Computed values

An O atom (bonded to 3 Ga; 1.70 Å from the defect) at interstitial H (charge +1; as a hydroxyl; nearest metals Ga at 2.3 Å, Ga at 2.7 Å, In at 2.7 Å, Ga at 2.8 Å and Ga at 2.9 Å) in amorphous In-Ga oxide (In:Ga = 1:2) was studied in r2SCAN (remark: not checked against measurements; a learned potential made the glass; includes a lasting rearrangement of the glass; without the cell's charged background, about 0.2 eV higher per unit of positive charge; with the core hole its sign may differ), where its initial-state chemical shift of the O 1s binding energy from its mean in the defect-free film equals 0.45 eV and its initial-state oxygen 1s core-electron binding energy minus that of the same atom without the defect equals 0.21 eV.